Simulation summary

Calculations on carbon (Fd-3m) (constant hydrostatic P = −2 GPa, tension ∥ [100], other σij relaxed, σ and ε referenced to the state under P alone) with r2SCAN yield a shortest C–C bond length at peak stress among bonds present in the unstrained crystal of 1.79 Å and a length of the longest original C–C bond at the stress maximum of 1.79 Å. With r2SCAN, we obtain for the Σ3 (22-1)/(001)[1-10] asymmetric tilt grain boundary in rock-salt TaC a shortest carbon-carbon distance of 1.53 Å, a minimum C-Ta distance of 2.08 Å and a shortest tantalum-tantalum distance of 2.61 Å. Calculations on the Σ3 (55-1)/(117)[1-10] asymmetric tilt grain boundary in rock-salt TiC with r2SCAN yield a shortest carbon-carbon distance of 1.39 Å, a minimum C-Ti distance of 2.01 Å and a shortest titanium-titanium distance of 2.85 Å.